Compound	System	Functional	Remark	Transition-state energy relative to that on the clean surface, both referenced to the gas phase [eV]
reaction RhCp(CO)2* → Rh(cyclo[CCHCHCHCH])(CO)2* + H* on Rh(211) precovered with 7.9 O per nm²	slab cell with a surface area of 1.78 nm²	r²SCAN+rVV10//rev-vdW-DF2	the same calculation in rev-vdW-DF2 missed its lab check on clean surfaces' barriers; the layer rearranges into a higher form than its reference, and a lower one may exist; the clean surface was searched harder than the layer; the slab's lower magnetic state isn't used	2.90
HCOOH(ads) → HCOO(ads) + H(ads) on Ru(0001) with 1.3 nm⁻² of preadsorbed 2,4-dimethylpentadienyl	1.59 nm² cell, dmpd: 2,4-dimethylpentadienyl	RPBE//rev-vdW-DF2	the clean surface's cell may differ in width	-0.04
reaction MoHCp(CO)3* → MoH(CO)3* + (Cp)* on Mo(110) precovered with 9.1 NH per nm²	slab cell with a surface area of 1.75 nm²	optB88-vdW//rev-vdW-DF2	the same calculation in rev-vdW-DF2 missed its lab check on clean surfaces' barriers; the layer has a lower arrangement that the search missed; the barrier may be far too high, as the path may not begin at the reactant's lowest pose; only an estimate, as no saddle converged; the clean surface's value is doubtful	1.92
dissociation of adsorbed (CH3)2NNH2 into adsorbed CH3N(CH2)NH2 and H on the Ir(111) surface precovered with 1.9 MeCp ligands per nm²	slab cell with a surface area of 1.61 nm²	r²SCAN+rVV10//rev-vdW-DF2	the same calculation in rev-vdW-DF2 missed its lab check on clean surfaces' barriers; the clean surface's cell may differ in width	0.61